Calculated properties

RPBE run on Al15Rh7Ti8 [Imm2] finished: DFT-RPBE adsorption energy E_ads of H = -0.94 eV, adsorption energy of OH calculated with the RPBE functional = -1.898 eV, H adsorption energy minus OH adsorption energy (RPBE) = 0.96 eV
RPBE run on Ta4N5 [I4/m], (001) surface finished: DFT-RPBE adsorption energy E_ads of H = -0.112 eV
RPBE run on Ti2SiN (10-10) surface [P63/mmc], slab: large finished: DFT-RPBE adsorption energy E_ads of H = -0.107 eV
RPBE run on MnPt2 [I41/amd], (116) surface finished: DFT-RPBE adsorption energy E_ads of H = -0.39 eV, adsorption energy of CH3 calculated with the RPBE functional = 0.69 eV, H adsorption energy minus CH3 adsorption energy (RPBE) = -1.08 eV
RPBE run on Hf3SiC (130) surface [Cmcm] finished: DFT-RPBE adsorption energy E_ads of H = -1.25 eV
RPBE run on AlFe3Sc2 (0001) surface [P63/mmc] finished: DFT-RPBE adsorption energy E_ads of H = -0.56 eV, adsorption energy of OH calculated with the RPBE functional = -1.69 eV, H adsorption energy minus OH adsorption energy (RPBE) = 1.14 eV
RPBE run on CrB-type ZrSi (111) surface finished: DFT-RPBE adsorption energy E_ads of H = -0.20 eV, adsorption energy of OH calculated with the RPBE functional = -0.886 eV, H adsorption energy minus OH adsorption energy (RPBE) = 0.69 eV
RPBE run on GaCo4Se8 (100) surface [F-43m] finished: DFT-RPBE adsorption energy E_ads of H = 0.32 eV
RPBE run on Zr5Te4 [I4/m], (110) surface, slab: large finished: DFT-RPBE adsorption energy E_ads of H = -0.52 eV
RPBE run on Ta2Nb3C4 [C2/m], (101) surface, slab: large finished: DFT-RPBE adsorption energy E_ads of H = -0.96 eV
RPBE run on FeB-type HfSi (210) surface finished: DFT-RPBE adsorption energy E_ads of H = -0.05 eV
RPBE run on Fe5Si2B (001) surface [I4/mcm] finished: DFT-RPBE adsorption energy E_ads of H = -0.285 eV
RPBE run on In5Co2Ti2Zr2 (001) surface [P2/m] finished: DFT-RPBE adsorption energy E_ads of H = -0.41 eV, DFT-RPBE adsorption energy E_ads of N = -1.20 eV, ΔE_H* − ΔE_N* (RPBE) = 0.78 eV
RPBE run on FeBi3O6 (110) surface [Cmc21] (remark: relaxed again to a volume 9% larger than its try's) finished: DFT-RPBE adsorption energy E_ads of H = -0.18 eV
RPBE run on In9Mg2Sr3 (123) surface [Immm] (remark: relaxed again to a volume 8% larger than its try's) finished: DFT-RPBE adsorption energy E_ads of H = 0.01 eV
RPBE run on Ca2Co2I [P63/mmc], (0001) surface finished: DFT-RPBE adsorption energy E_ads of H = -0.30 eV, DFT-RPBE adsorption energy E_ads of S = -1.367 eV, ΔE_H* − ΔE_S* (RPBE) = 1.07 eV
RPBE run on Cd7MgTe8 (110) surface [F-43m] (remark: relaxed again to a volume 9% larger than its try's) finished: DFT-RPBE adsorption energy E_ads of H = 1.59 eV
RPBE run on Nb2Ni3Ga [P63/mmc], (0001) surface finished: DFT-RPBE adsorption energy E_ads of H = -0.458 eV, adsorption energy of CO calculated with the RPBE functional = -1.60 eV, H adsorption energy minus CO adsorption energy (RPBE) = 1.14 eV
RPBE run on Ti2Ge [P-62m], (11-21) surface finished: DFT-RPBE adsorption energy E_ads of H = -1.20 eV, adsorption energy of OH calculated with the RPBE functional = -2.45 eV, H adsorption energy minus OH adsorption energy (RPBE) = 1.25 eV
RPBE run on AlZn2CuS4 (101) surface [I-42m] finished: DFT-RPBE adsorption energy E_ads of H = 1.12 eV
RPBE run on Co4Fe5 (110) surface [I4/mmm] finished: DFT-RPBE adsorption energy E_ads of H = -0.46 eV, adsorption energy of CH3 calculated with the RPBE functional = 0.65 eV, H adsorption energy minus CH3 adsorption energy (RPBE) = -1.11 eV
RPBE run on Ti11O14 (10-1) surface [C2/m] finished: DFT-RPBE adsorption energy E_ads of H = -0.115 eV
RPBE run on Rh3BaAs2 (001) surface [C2/m] finished: DFT-RPBE adsorption energy E_ads of H = -0.09 eV, adsorption energy of CH3 calculated with the RPBE functional = 0.68 eV, H adsorption energy minus CH3 adsorption energy (RPBE) = -0.78 eV
RPBE run on FeB-type ZrGe (210) surface finished: DFT-RPBE adsorption energy E_ads of H = 0.00 eV, adsorption energy of OH calculated with the RPBE functional = -0.898 eV, H adsorption energy minus OH adsorption energy (RPBE) = 0.90 eV